First-principles data

Crystal, Space group, Method, Result
ScCoAl5, P4/mmm, DFT (r2SCAN), resistivity ρ at 300 K 10.8 μΩ cm
ScAgCd2, Fm-3m, hybrid DFT (HSE06), V/N 20.0 Å3/atom